DFT results

compound, space group, functional, result
CaIn15Sn4, No. 123, r²SCAN, plasma frequency 5.82 eV; rms band velocity at the Fermi level 8.36 ×10⁵ m/s; ρ_0λ product 13.2 ×10⁻¹⁶ Ω m²; lowest plasma frequency ω_p 5.33 eV; largest principal value of ω_p 6.05 eV; resistivity–mean free path product along the best axis 12.1 ×10⁻¹⁶ Ω m²
Hg2InSe, C2/m, r2SCAN+rVV10, colour parameter L* 73; a* (CIELAB colour) 0.00; yellowness (b*) 0.00; chroma C* 0.00
C6H8Li2O10S2, No. 2, r2SCAN+rVV10, effective mass of electrons 27.00 m₀
La5In2Ge, No. 55, r²SCAN, elastic constant C11 50.6 GPa; elastic constant C12 21.3 GPa; elastic constant C13 40.0 GPa; elastic constant C22 78.8 GPa; elastic constant C23 34.9 GPa; elastic constant C33 93.3 GPa
Ca3Zn9Al2, No. 71, r²SCAN, aluminum electric field gradient (V_zz) -1.22 ×10²¹ V/m²; η of the EFG at Al 0.67; abs(C_Q) for Al 4.34 MHz; highest-frequency Al NQR line 1.21 MHz
NbPd4Cu, C2/m, r²SCAN, elastic constant C44 98.8 GPa; elastic constant C55 57.7 GPa; elastic constant C66 101 GPa; elastic constant C15 -4.5 GPa; elastic constant C25 9.8 GPa; elastic constant C35 -15.3 GPa
Li2ZrSn3S6, C2/m, r²SCAN, "DOS effective mass m_d* of the conduction band 0.76 m₀; effective density of states in the conduction band at 300 K 1.6e+19 cm⁻³; energy separation to the next conduction band 0.28 eV; effective mass of a hole (m*_h) 0.28 m₀; m*_DOS,h 0.29 m₀; N_v at 300 K 4e+18 cm⁻³"
KMnCrF6, P-31c, r2SCAN+U, in-plane (ab) electron effective mass 19 m₀
CuAsSe, P-3m1, r²SCAN, "number of 4p electrons per selenium atom in filled states 4.5; selenium 4p band centre (filled states only, Fermi level at zero) -4.02 eV"
Sc2IrZn, No. 123, r²SCAN, atomic volume 17.5 Å3/atom
CsNaPdSb2, Cmcm, r2SCAN+rVV10, abs(C_Q) for Na 1.58 MHz; highest-frequency Na NQR line 0.795 MHz; antimony electric field gradient (V_zz) 21.9 ×10²¹ V/m²; η of the EFG at Sb 0.23; abs(C_Q) for Sb 288 MHz; highest-frequency Sb NQR line 85.3 MHz
TiTa5Ru6, Immm, r²SCAN, imaginary part of the interband dielectric function at 3 eV 28; imaginary part of the interband dielectric function at 5 eV 16